compound; case; theory; remark; lattice constant a [Å]; lattice constant b [Å]; lattice constant c [Å]; volume per formula unit [Å³]; largest deviation of a cell angle from 90° [degrees]
rutile TiO2/GeO2 (101) superlattice; 2 + 1 cation layers per period, relaxed at zero stress, P21/c, referred to the ideal rutile unit cell axes; DFT-LDA; not checked against measurements; 4.491; 4.484; 2.922; 29.42; 0.2